First-principles data

TlInSe2 (space group R3m), temperature: 600, carriers: electrons, doping: 19; AMSET in r2SCAN with spin-orbit coupling; n-type Seebeck coefficient S (10¹⁹ cm⁻³, 600 K, AMSET): -343 uV/K